Simulation summary

## AgGa2Sr2 (C2/m)
r2SCAN results
shortest Ga–Ga bond length: 2.50 angstrom
nearest-neighbour bond length d(Ag–Ga): 2.74 angstrom
nearest-neighbour bond length d(Sr–Ga): 3.28 angstrom
nearest-neighbour bond length d(Sr–Ag): 3.29 angstrom

## Ag2F8PdRu (P-1)
r2SCAN results
Néel temperature TN: 4.8 K
magnetic ordering temperature in the mean-field approximation: 6.7 K
TCW: -3.0 K
energy width of the spin-wave spectrum: 2.2 meV
spin-wave velocity along the fastest direction: 0.83 km s⁻¹
min. magnon speed: 0.62 km s⁻¹